Nb2Fe3Co [P63/mmc] was studied in r²SCAN, where its formation energy from the elements equals 0.0 eV/atom.

Within r²SCAN, rhombohedral IrRbF₆ [R-3m] is found to have a formation energy from the elements of -2.1 eV/atom.

monoclinic SbSe₂ [C2/m] was studied in r²SCAN, where its formation energy from the elements equals -0.2 eV/atom.

Within r²SCAN, löllingite (FeAs₂) is found to have a formation energy from the elements of -0.1 eV/atom. Experiment gives it a formation enthalpy of -44 kJ/mol, or -0.152 eV/atom (orthorhombic).

ScV2O6 [Cm] was studied in r2SCAN+U, where its formation energy from the elements equals -2.8 eV/atom.

Within r²SCAN, rhombohedral YLa₃O₆ [R-3] is found to have a formation energy from the elements of -3.7 eV/atom.

Within r²SCAN, CuGaOS [P21/c] is found to have a formation energy from the elements of -1.1 eV/atom.

CaCd2Al [Cmcm] was studied in r²SCAN, where its formation energy from the elements equals -0.3 eV/atom.

monoclinic GaCa₂SbN₄ [P2₁] was studied in r²SCAN, where its formation energy from the elements equals -0.6 eV/atom.

Within r2SCAN0, orthorhombic Sr₅Sb₂O₂ [Ima2] is found to have a formation energy from the elements of -2.1 eV/atom.

Within r2SCAN+rVV10, B2 ThTe is found to have a formation energy from the elements of -1.3 eV/atom.

monoclinic WRb₂O₄ [C2/m] was studied in r²SCAN, where its formation energy from the elements equals -2.4 eV/atom.

Within r²SCAN, hexagonal SnPt₂Tb [P6₃/mmc] is found to have a formation energy from the elements of -1.1 eV/atom.

Within r²SCAN, tetragonal Fe₂BaP₂ [I4/mmm] is found to have a formation energy from the elements of -0.8 eV/atom.

orthorhombic MnYbO₃ [Pnma] was studied in HSE06, where its formation energy from the elements equals -2.7 eV/atom.

monoclinic VAl₂O₅ [C2/c] was studied in r2SCANh, where its formation energy from the elements equals -3.1 eV/atom.

orthorhombic Ru₂YB₂ [Fddd] was studied in r²SCAN, where its formation energy from the elements equals -0.6 eV/atom.

tetragonal Ta₅Ca₂O₉ [P4/mmm] was studied in r²SCAN, where its formation energy from the elements equals -2.7 eV/atom.

Fe3Ni12Zn [P4/mmm] was studied in r²SCAN, where its formation energy from the elements equals -0.1 eV/atom.

MgGeP2 [I-42d] was studied in r2SCAN+rVV10, where its formation energy from the elements equals -0.4 eV/atom.

monoclinic Ti₂K₂O₅ [C2/m] was studied in r²SCAN, where its formation energy from the elements equals -2.9 eV/atom.

Within r²SCAN, FeCo3B4 [Pm] is found to have a formation energy from the elements of -0.3 eV/atom.

chalcopyrite CdGeP2 [I-42d] was studied in HSE06, where its formation energy from the elements equals -0.2 eV/atom. In experiments on it, the formation enthalpy is -97.2 kJ/mol.

Within HSE06, monoclinic MnCa₅O₆ [C2/m] is found to have a formation energy from the elements of -2.8 eV/atom.

tetragonal FeLaSi [P4/nmm] was studied in r²SCAN, where its formation energy from the elements equals -0.5 eV/atom.

Within r²SCAN, Fe8Al3 [R-3m] is found to have a formation energy from the elements of -0.2 eV/atom.

Within r2SCAN+rVV10, rhombohedral Pb₃As₂ [R-3m] (nonmagnetic calculation) is found to have a formation energy from the elements of -0.1 eV/atom.

rhombohedral RhTm₃O₆ [R-3] was studied in r²SCAN, where its formation energy from the elements equals -3.2 eV/atom.

Within r²SCAN, orthorhombic Bi₃Sc₅ [Pnma] is found to have a formation energy from the elements of -0.7 eV/atom.

Ba3ZnO4 [Pnma] was studied in r²SCAN, where its formation energy from the elements equals -2.5 eV/atom.

Within r²SCAN, orthorhombic RuGaO₄ [Cmmm] is found to have a formation energy from the elements of -1.4 eV/atom.

Within r2SCAN+rVV10, Tl2HgSnSe4 [I-42m] is found to have a formation energy from the elements of -0.4 eV/atom.